First-principles data

Calculations on a neutral oxygen vacancy (1-fold site) in α-VSO5 (space group P4/n) (vs. pure elements, 28 atoms/cell) with GGA-PBEsol yield a formation energy of 3.15 eV.
With LDA, we obtain for sphalerite-type CdSe (remark: doubtful: it includes the strain energy of another functional's geometry) a heat of formation of -0.51 eV atom⁻¹. Measurements on CdSe (α, P63mc) find a formation enthalpy of -139 kJ/mol (298.15 K, from vapour pressure at 813-1013 K, Knudsen effusion).
With HSE06@PBE, we obtain for the (010) surface of CaF2 (space group Pnma) (3.6 Å film) an ionization potential (IP) of 11.02 eV. In the lab, CaF2 (Fm-3m) shows an ionisation energy of 11.96 eV (printed as work function, Fermi energy plus half the gap).
Calculations on an isolated sheet of WTe2 with r²SCAN yield an E_vac − E_CBM of 3.50 eV.
Calculations on LiIr3 (100) (space group Imm2) (thickness t = 6.7 Å) with optB88-vdW (remark: doubtful: it includes the strain energy of another functional's geometry) yield a surface energy σ of 2.98 J/m².
Calculations on monoclinic ZnWO4 (001) (thickness t = 7.5 Å) with HSE06@PBE yield a calculated direct gap E_g,dir of 4.826 eV.
Calculations on an isolated sheet of In2TeSe (space group R3m) (1-layer) with HSE06@PBE yield a calculated direct gap E_g,dir of 1.747 eV.
With r²SCAN, we obtain for the (110) surface of FePtNi2 (space group Pmmm) (8.4 Å film) a net magnetization of 1.24 μB/atom.